When W at the coincidence interface between Ru(0001) and β-Si₃N₄(0001) (most energetically favourable site, 1 impurity atom per 1.58 nm², cell matching 25:3, misorientation 30°, strain on Si₃N₄ 2.6%/2.6%) is calculated with DFT (r2SCAN) (remark: an idealized interface, with no sites tried inside the Si3N4), the minimum W-N distance from the solute is 2.06 Å, the minimum W-Ru distance from the solute is 2.63 Å, the net atomic charge of the W solute (Bader) is 1.12 e, the magnetic moment of the W solute (Hirshfeld) is 0.00 μ_B and the Voronoi volume VV of solute W is 14.4 Å³.